Ta(CH3)2Cl2* + NH2* formation from Ta(CH3)2(NH2)Cl2* on the (10-11) plane of ε-TaN with a terminating N layer by rev-vdW-DF2 => dTS(Ta-N), breaking bond 3.59 Å, absolute value of the transition-state imaginary frequency, frozen slab 107 1/cm, Q_ads^TS (Bader, net) -0.71 e, zero-point energy contribution to the forward activation barrier -0.04 eV